DFT results

MoTiN₂O₂ [#12], ε_biax = -1% in the (010) plane
functional: DFT-PBE
CBM effective mass: 0.99 m₀

R-niobium(V) oxide [#12], uniaxially strained by +2% along [100]
functional: DFT-PBEsol
CBM effective mass: 0.56 m₀
observed: unstrained Nb2O5 (phase not stated): electron mass = 3 m_e (density-of-states)

Sn₃HfO₈ [#111]
functional: DFT (r2SCAN)
CBM effective mass: 0.26 m₀

silicon dioxide [#15]
functional: GLLB-SC
CBM effective mass: 0.58 m₀
observed: SiO2 (amorphous): electron mass = 0.5 m_e (film, tunnelling effective mass, thermally grown thin oxide, Fowler-Nordheim tunnelling)

Ga3AlO6 [Cm], +1.5% uniaxial strain along [001], other dimensions held
functional: DFT-PBE
CBM effective mass: 0.26 m₀

YGaIn₂N₄ [#6], at 1.5 GPa
functional: DFT (r2SCAN)
CBM effective mass: 0.14 m₀

AlNO₄ [#152], +3% shear, axes [0001] and [11̄00]
functional: DFT (r2SCAN)
CBM effective mass: 0.58 m₀

Al₇P₂As₅ [#160], ε_biax = -1% in the (0001) plane
functional: DFT-PBE
remark: doubtful
CBM effective mass: 0.33 m₀

AlGa₆Sb₇ [#44], at 1.5 GPa
functional: LAK
CBM effective mass: 0.03 m₀

ZnMgSe₂ [#156]
functional: revPBE
CBM effective mass: 0.14 m₀

MoCrO6 [Amm2], -0.75% biaxial strain in the (001) plane
functional: DFT (r2SCAN)
CBM effective mass: 1.00 m₀

inverse spinel magnesium gallate [#74]
functional: DFT (r2SCAN)
CBM effective mass: 0.28 m₀

SnSi₅C₆ [#156], +2.25% equibiaxial strain in (0001), other strain components zero
functional: GFN1-xTB (tight binding)
CBM effective mass: 0.81 m₀

Al₂SbBi [#160]
functional: DFT-PBEsol
CBM effective mass: 0.03 m₀

Ga₃InO₆ [#8]
functional: DFT (LDA)
CBM effective mass: 0.21 m₀

PbSnO2 [Cmc21], at 4.5 GPa
functional: DFT (LDA)
CBM effective mass: 0.19 m₀

Cd3MgZnSeTe4 [C222]
functional: DFT (r2SCAN)
CBM effective mass: 0.13 m₀

Li4SrN2 [I41/amd], -0.5% biaxial strain in the (001) plane
functional: PBEsol+D3(BJ)
CBM effective mass: 0.26 m₀

Al₂LuLaO₆ [#121], +2% axial strain along [110] at fixed cross-section
functional: DFT-PBEsol
CBM effective mass: 0.75 m₀

NbAlPb₂O₆ [#25]
functional: DFT (r2SCAN)
remark: doubtful
CBM effective mass: 1.08 m₀

orthorhombic lithium indium selenide, ε_biax = -1% in the (010) plane
functional: r2SCAN+rVV10
CBM effective mass: 0.25 m₀

AlScYN₃ [#107]
functional: revPBE
CBM effective mass: 0.24 m₀

Zr₂BiKO₆ [#38]
functional: DFT (r2SCAN)
CBM effective mass: 1.08 m₀

Mo₃WSe₂Te₆ [#44], +1.5% shear, axes [001] and [100]
functional: rVV10
remark: doubtful
CBM effective mass: 0.80 m₀

cubic aluminium fluoride
functional: DFT-PBEsol
CBM effective mass: 0.56 m₀

θ-aluminum oxide, ε_biax = -1.5% in the (001) plane
functional: DFT (LDA)
CBM effective mass: 0.44 m₀

dolomite-type CaB₂SnO₆, at 16 GPa
functional: DFT-PBE
CBM effective mass: 0.77 m₀

TaLi₅O₅ [#12], uniaxially strained by +1.6% along [100]
functional: optB88-vdW
remark: doubtful
CBM effective mass: 1.00 m₀

Ti₂ZrBa₃O₉ [#35]
functional: DFT-PBE
CBM effective mass: 0.65 m₀

Ge₃Si₃N₈ [#146], ε_biax = -3% in the (0001) plane
functional: DFT-PBEsol
CBM effective mass: 0.39 m₀

AgYCs₂F₆ [#225], ε_biax = +1.5% in the (110) plane
functional: AM05
CBM effective mass: 0.57 m₀

Bi₄Y₂Mg₃ [#215]
functional: DFT-PBE
CBM effective mass: 0.13 m₀